r²SCAN run on a-InGaZnO4 (low density, 4.75 g/cc), In atom (bonded to 5 O; to 6 O without the defect; 2.53 Å from the defect) at an O vacancy (charge 0; the missing O was bonded to 3 In and 1 Ga; nearest metals In at 1.6 Å, In at 2.2 Å, In at 2.5 Å, Ga at 2.6 Å and Zn at 3.4 Å) (remark: not checked against measurements; a learned potential made the glass; with the core hole its sign may differ) finished: initial-state In 1s binding-energy shift (relative to its element's mean in the defect-free film) = -0.24 eV, initial-state In 1s binding-energy shift (relative to the same atom without the defect) = 0.19 eV